First-principles data

With r2SCAN, we obtain for a (01-12)-oriented surface of scandium nitride Sc2N (P-3m1, no. 164) a surface formation energy of 1.4 J/m^2. With RPBE, we obtain for a (101)-oriented surface of Y-Ir-Al compound YIrAl (Pnma, no. 62) an adsorption energy of atomic hydrogen at the GGA-RPBE level of -0.575 eV, a RPBE-calculated adsorption energy E_ads for CO of -1.77 eV and a RPBE adsorption energy of H relative to that of CO of 1.20 eV. With r2SCAN, we obtain for zinc-blende gallium monoarsenide (F-43m, no. 216) an E_b (hydrogenic donor) of 3.9 meV, a donor Bohr radius of 136.0 Å and a total (electronic + ionic) dielectric constant ε_0 for screening of a point charge of 13.6. With RPBE, we obtain for a (109)-oriented surface of Fe-Ni compound Fe4Ni5 (I4/mmm, no. 139) (slab: large) an adsorption energy of atomic oxygen at the GGA-RPBE level of -0.334 eV.